When the neutral Hg self-interstitial in AgHgF6 [P-1] (32-atom host supercell, chemical potentials taken from the elemental phases) is calculated with GGA-PBEsol, the formation energy is -3.00 eV.